Computed values

crystal, space group, system, functional, remark, full width at half maximum of the emission band at 0 K for hole capture at charge 0 [eV]
monoclinic hafnium(IV) oxide, P2₁/c, "interstitial Co atom, total spin moment of 2 μB in the +1 charge state and 1 μB in the 0 charge state, with a metastable structure in the 0 charge state", r2SCAN meta-GGA, the host also self-traps holes; such values missed their lab check, 0.43